Computed values

We ran r2SCAN meta-GGA on the 10 O atoms (those within 4 Å of the defect) at an O vacancy holding one H (charge -1; as H on metal; the missing O was bonded to 1 In, 2 Ga and 1 Zn; nearest metals Ga at 1.8 Å, In at 2.5 Å, Ga at 2.5 Å, Zn at 2.7 Å and Zn at 2.9 Å) in amorphous InGaZnO4 with a low mass density of 5.53 g cm⁻³ (remark: not checked against measurements; a learned potential made the glass; it may ionize in a larger cell; metals trap two of the electrons, and in HSE06 such forms are almost never as stable as charge +1; includes a lasting rearrangement of the glass; without the cell's charged background, about 0.2 eV higher per unit of positive charge) and found that its site-averaged initial-state O 1s CLBE shift relative to the same sites without the defect is -0.20 eV.

We ran HSE06-D3(BJ)//r2SCAN+rVV10 on the reaction OH* + FC6H4NH2 → C6H5FN* + H2O on amorphous SiO2 with 4.1 OH per nm² (1.45 nm² cell) (remark: r2SCAN+rVV10 missed its lab check on barriers; one patch of a glass that a learned potential made; the slab has a lower form) and found that its activation barrier from the adsorbed state is 1.66 eV and its apparent barrier (transition state vs. separated reactants) is 0.45 eV.